Simulation summary

Compound & Space group & Case & Method & Remark & Result \\
\hline
rhombohedral MgS2C2O6F6 & R-3 & two-dimensional (2D) nanosheet, 2 ML & HSE06+D3 & doubtful & hole mass (harmonic mean over directions) 6.542 m_e \\
monoclinic Mg5MnS6 & C2/m & - & MS2 & - & largest spin moment on one atom 4.413 μB \\
tetragonal ScZr2Fe & P4mm & point defect Hf_Zr (13-fold site), 1 out of 16 & DFT (r2SCAN) & - & density of states within about 0.4 eV of the Fermi level 0.827 states/eV per atom \\
cubic SrAu4Sb & F-43m & point defect Sr_Sb⁰, 24 atoms per supercell, pure elements as reference & LAK & doubtful: it includes the strain energy of another functional's geometry & defect formation energy -1.85 eV \\
Ca2AgZn3Sn4 & C222 & Bi substituting for Sn (site 3 of 3), 1 in 12 & DFT (r2SCAN) & - & density of states within about 0.4 eV of the Fermi level 0.219 states/eV per atom \\
tetragonal HfAsP(1 0 0) slab & P4/nmm & 3.6 Å thick layer & DFT (r2SCAN) & - & mean distance to the nearest neighbour 2.490 Å; distance between the film's outermost nuclei 3.054 Å; shortest distance between two atoms 2.470 Å \\
TiMoC & I41md & V substituting for Mo, 1 in 10 & r2SCAN+D3(BJ)-ATM & - & substitution energy -0.50 eV \\
triclinic Y3Au7Ga4 & P-1 & point defect Va_Y⁰ (site 2 of 2), calculated in a cell of 28 atoms & DFT (r2SCAN) & - & mean outward shift of the defect site's first shell of neighbours -0.022 Å; largest shift of a host atom 0.400 Å \\